First-principles data

Task: estimate the ωB97M-V/C-PCM//B3LYP-D4 result for the F⁻/NH4⁺-driven aqueous cleavage of the Si-N bond in the SiO_xN_y model cluster Si(OSiH3)3-NHSiH3 (explicit solvation by 3 extra waters, 1 molar etchant in preassociated form, associative channel) (remark: this method missed its lab check; the change with temperature is unreliable; ωB97M-V's Si-N barriers are far below those from measured etch rates).
Answer: decadic logarithm of the Eyring–Polanyi rate per bond in s⁻¹ at 80 °C with the pre-formed etchant complex at 1 mol dm⁻³ 2.5

Q: What does DFT-r2SCAN give for a self-supporting film (orientation (111), thickness 1.18 nm) of molybdenum [No. 229] (slab of 13 atomic layers, ordered H adlayer (5.8 atoms/nm²) on the top surface, 300 K, transport along [10-1]) (remark: not checked against measurements)?
A: The ballistic Landauer conductance per unit width at μ − EF = -0.2 eV is 6.90 G₀/nm, the ballistic Landauer conductance per unit width at μ − EF = -0.1 eV is 6.48 G₀/nm, the ballistic Landauer conductance per unit width at μ − EF = +0.1 eV is 6.52 G₀/nm and the ballistic Landauer conductance per unit width at μ − EF = +0.2 eV is 5.74 G₀/nm.

Q: What does PBEsol on HSE06 geometries give for the (Sc_Si–O_i) defect complex in 4H-carborundum (4H polytype, charge +1, spin 1, on the quasi-cubic site of Si, about C1 symmetry, nucleus: Sc with 1 O at 2.03 Å and 5 C at 2.08 to 2.63 Å, part of the defect, 2.48 Å from the atom with the most spin) (remark: not checked against measurements; the ground state is unsure)?
A: The eQV_zz/h at the ⁴⁵Sc nucleus is 29.9 MHz.

Q: What does r2SCAN+rVV10 give for HF/fluorinated α-Al2O3(0001), θ(HF) = 5.8 nm⁻², bridging F before adsorption 15.3 nm⁻² (periodic surface cell, 1.37 nm² in area) (remark: a rebuilt layer, which a real surface needn't reach)?
A: The mean Bader charge per added fluorine atom bonded to 1 Al is -0.84 e and the r(F-Al), average bond length for added F atoms bonded to 1 Al is 1.722 Å.